DFT results

formula & space group & theory & remark & result \\
\hline
MnAs(10$\bar{1}$0)/SrTiO$_{3}$(100) junction, coincidence cell 2 & - & r²SCAN+rVV10 & this method failed a lab check: work of separation & interfacial work of separation 0.710 J/m2 \\
Pnma BaH2(011) on F-43m CdTe(110) & - & r²SCAN+rVV10 with HSE06 band edges & - & ΔE$_{v}$ (BaH$_{2}$ relative to CdTe) -1.46 eV; ΔE$_{c}$ (BaH$_{2}$ relative to CdTe) 1.13 eV \\
LiO(10$\bar{1}$0) with a MgO(100) overlayer & - & r²SCAN+rVV10 with HSE06 band edges & - & ΔE$_{v}$ (MgO relative to LiO) -0.452 eV; ΔE$_{c}$ (MgO relative to LiO) 1.88 eV \\
interface of In$_{0.875}$Ga$_{0.125}$As$_{0.4375}$P$_{0.5625}$ with InP on InP(001) & - & HSE06 with spin–orbit coupling & - & ΔE$_{c}$ (InP relative to In$_{0.875}$Ga$_{0.125}$As$_{0.4375}$P$_{0.5625}$) 0.197 eV; ΔE$_{v}$ (In$_{0.875}$Ga$_{0.125}$As$_{0.4375}$P$_{0.5625}$ relative to InP) 0.248 eV; theoretical bandgap of In$_{0.875}$Ga$_{0.125}$As$_{0.4375}$P$_{0.5625}$ 0.939 eV; theoretical bandgap of InP 1.38 eV \\
interface of In$_{0.75}$Al$_{0.1875}$Ga$_{0.0625}$As with In$_{0.5}$Al$_{0.5}$As$_{0.75}$Sb$_{0.25}$ on In$_{0.875}$Al$_{0.125}$As(001) & - & HSE06 with spin–orbit coupling & - & ΔE$_{c}$ (In$_{0.5}$Al$_{0.5}$As$_{0.75}$Sb$_{0.25}$ relative to In$_{0.75}$Al$_{0.1875}$Ga$_{0.0625}$As) 0.466 eV; ΔE$_{v}$ (In$_{0.75}$Al$_{0.1875}$Ga$_{0.0625}$As relative to In$_{0.5}$Al$_{0.5}$As$_{0.75}$Sb$_{0.25}$) -0.0933 eV; theoretical bandgap of In$_{0.75}$Al$_{0.1875}$Ga$_{0.0625}$As 0.651 eV; theoretical bandgap of In$_{0.5}$Al$_{0.5}$As$_{0.75}$Sb$_{0.25}$ 1.02 eV \\
hexagonal MoTe$_{2}$(0001) with a Pr$_{2}$O$_{2}$Te(101) overlayer & - & r²SCAN+rVV10 with HSE06 band edges & 4f levels left out & ΔE$_{v}$ (Pr$_{2}$O$_{2}$Te relative to MoTe$_{2}$) 0.716 eV; ΔE$_{c}$ (Pr$_{2}$O$_{2}$Te relative to MoTe$_{2}$) 1.75 eV \\
interface of Si$_{1-x}$Ge$_{x}$ (x = 0.0625) with Si$_{1-x}$Ge$_{x}$ (x = 0.8125) on Si$_{0.625}$Ge$_{0.375}$(001) & - & HSE06 with spin–orbit coupling & - & ΔE$_{c}$ (Si$_{0.1875}$Ge$_{0.8125}$ relative to Si$_{0.9375}$Ge$_{0.0625}$) 0.489 eV; ΔE$_{v}$ (Si$_{0.9375}$Ge$_{0.0625}$ relative to Si$_{0.1875}$Ge$_{0.8125}$) -0.628 eV; theoretical bandgap of Si$_{0.9375}$Ge$_{0.0625}$ 0.892 eV; theoretical bandgap of Si$_{0.1875}$Ge$_{0.8125}$ 0.753 eV \\
interface of K$_{x}$Ag$_{1-x}$TaO$_{3}$ (x = 0.5) with AgTaO$_{3}$ on K$_{0.5}$Ag$_{0.5}$TaO$_{3}$(001) & - & a dielectric-dependent hybrid with spin–orbit coupling & - & ΔE$_{v}$ (K$_{0.5}$Ag$_{0.5}$TaO$_{3}$ relative to AgTaO$_{3}$) -0.358 eV; theoretical bandgap of K$_{0.5}$Ag$_{0.5}$TaO$_{3}$ 3.58 eV; theoretical bandgap of AgTaO$_{3}$ 3.28 eV \\
Pnma PdSi(111) on Fm-3m CaO(100), fit 2 & - & r²SCAN+rVV10 with HSE06 band edges & this method failed a lab check: a barrier's change between two metals on one substrate & Φ$_{Bn}$ 1.76 eV; Φ$_{Bp}$ 3.55 eV \\
monolayer MoO$_{3}$ stacked on monolayer PtO$_{2}$ & - & HSE06 with r²SCAN's spin-orbit shift & - & theoretical bandgap of PtO$_{2}$ 3.43 eV; theoretical bandgap of MoO$_{3}$ 3.04 eV \\
Au in contact with CdSe(000$\bar{1}$) & - & DFT-r2SCAN & - & interface energy per unit area 0.561 J/m2 \\
TaRu$_{2}$Be & Fm$\bar{3}$m & DFT-r2SCAN & - & shear modulus 85 GPa; elastic modulus (E) 230 GPa \\
Ta$_{4}$C$_{2}$N & P$\bar{3}$m1 & r²SCAN+rVV10 & - & formation enthalpy -0.85 eV atom⁻¹ \\
ML WSi$_{2}$N$_{4}$ supported on Mo(111) & - & r²SCAN+rVV10 with HSE06 band edges & this method failed a lab check: a barrier's change between two contacts, against spectra & Φ$_{Bn}$ 0.240 eV; Φ$_{Bp}$ 2.45 eV \\
Ta(110)–ZrO$_{2}$(210) (polar orthorhombic hafnia structure) interface & - & r²SCAN+rVV10 & - & metal–substrate distance 1.37 Å \\
BeSe(110)/AlInP$_{2}$(100) [zincblende (110)] junction & - & r²SCAN+rVV10 & - & interfacial work of separation 0.297 J/m2; closest atomic contact across the interface 2.15 Å; interfacial dipole energy -0.328 eV \\
R-3c Al2O3(01-12) on P3121 AlAsO4(01-12) & - & r²SCAN+rVV10 & - & closest atomic contact across the interface 1.76 Å \\
MgS(100)/Y$_{2}$O$_{3}$(110) junction & - & r²SCAN+rVV10 & - & interfacial work of separation 0.771 J/m2; closest atomic contact across the interface 2.01 Å; interfacial dipole energy 1.34 eV \\
PtIn$_{2}$(111) contact on BeS(111)A, coincidence cell 2 & - & r²SCAN+rVV10 with HSE06 band edges & this method failed a lab check: a barrier's change between two metals on one substrate & Φ$_{Bn}$ 1.93 eV; Φ$_{Bp}$ 2.14 eV \\
SrTiO$_{3}$(110)/CuInS$_{2}$(110) junction & - & r²SCAN+rVV10 & - & interfacial work of separation 1.15 J/m2; closest atomic contact across the interface 2.23 Å; interfacial dipole energy -0.928 eV \\
Hf$_{9}$CdSn$_{2}$ & P4/mmm & DFT-r2SCAN & - & shear modulus 58 GPa; elastic modulus (E) 147 GPa \\
PbHfO$_{4}$ & P2/c & DFT-r2SCAN & - & magnetic moment 0.00 μ_B/atom \\
Fm-3m K2Te(111) on R-3m Ba3As2O8(0001) & - & r²SCAN+rVV10 & - & interfacial work of separation 0.734 J/m2; closest atomic contact across the interface 2.81 Å; interfacial dipole energy 1.01 eV \\
Fm-3m BaO(100) on R-3m AgScO2(01-12) & - & r²SCAN+rVV10 with HSE06 band edges & - & ΔE$_{v}$ (BaO relative to AgScO$_{2}$) -0.0845 eV; ΔE$_{c}$ (BaO relative to AgScO$_{2}$) -0.380 eV \\